DFT results

At the DFT-PBEsol level, BaPb$_3$Al$_2$Nb$_2$O$_{12}$ [I4mm] shows a formation energy of -2.41 eV/atom.

At the PET-OMat-S (machine-learned potential) level, intermetallic FeNiSn$_2$ [P6/mmm] shows a formation energy of -0.12 eV/atom.

When HfS2 (P-3m1) is measured, the band gap is 1.96 eV (indirect). At the DFT-HSE06 level, 1T-hafnium disulphide shows a calculated band gap of 1.64 eV.

According to WC, a 2D sheet of WPI (in the WPBr lattice) (remark: doubtful: the gap is so narrow that the bands may be crossed or inverted) has a calculated minimum vertical band gap of 0.275 eV.

According to PBE+D3(BJ), W2S3Se [P-3m1] has a configurational energy (P3m1 ordering taken as zero) of 0.909 meV/atom.

According to DFT-PBE, spinel ZnGa2O4 [Fd-3m] has a calculated minimum vertical band gap of 2.457 eV.

According to revPBE, TaSnSe$_4$ (tantalum tin selenide) [P2/m] has an electronic density of states near the Fermi level (within about 0.2 eV) of 0.418 states/eV per atom.

At the Stillinger-Weber (force field) level, HgZnSe$_2$ (mercury zinc selenide) [P3m1] (ε$_{biax}$ = +1% in the (0001) plane) shows a strain energy per atom of 1.780 meV/atom and a mean in-plane stress (negative in compression) of 1.114 GPa.

At the DFT-PBEsol level, Ag$_2$PdH$_4$ (silver palladium hydride) [I4/mmm] shows an electronic density of states near the Fermi level (within about 0.2 eV) of 0.059 states/eV per atom.

At the PET-OMat-S+D3(BJ) (machine-learned potential) level, a 2D sheet of tin(IV) sulfide (biaxial strain ε$_∥$ = +1.5%) shows a strain energy per atom of 4.714 meV/atom and an average in-plane stress σ$_{2D}$ (+ tensile, − compressive) of 1.260 N/m.

At the DFT-PBEsol level, intermetallic ScY [R$\bar{3}$m] (in the CeY lattice) shows an electronic density of states near the Fermi level (within about 0.2 eV) of 2.007 states/eV per atom and a mean Fermi speed of 2.360 10⁵ m/s.

According to GW (G₀W₀@PBE), LiOH [P4/nmm] (+1% biaxial strain in the (001) plane) has a calculated minimum vertical band gap of 7.447 eV.

At the PET-MAD-S 1.6 (machine-learned potential) level, a 2D sheet of carbon (uniaxially strained in-plane by +2%, normal to a shortest lattice vector, remaining dimensions unchanged) shows a softest optical mode frequency at q = 0 (negative if unstable) of 812.9 cm^-1.

At the DFT-PBEsol level, Si$_2$GeSn [P3m1] shows an electronic density of states near the Fermi level (within about 0.2 eV) of 0.098 states/eV per atom.

According to PET-OMAD-S (machine-learned potential), CuAu-type InGaP$_2$ has a second-order elastic constant C$_{44}$ of 44.86 GPa, a Poisson's ratio ν$_H$ in the Hill approximation of 0.291, an empirical Vickers hardness estimate of 5.183 GPa, a polycrystalline longitudinal elastic wave velocity v$_l$ of 5.080 km s⁻¹, a transverse wave speed c$_T$ in a polycrystalline solid of 2.758 km s⁻¹ and a Debye temperature Θ$_D$ from the average sound velocity of 323.7 K.

At the DFT-PBEsol level, YAlN$_2$ (yttrium aluminum nitride) [P4/mmm] shows a formation energy of -1.14 eV/atom.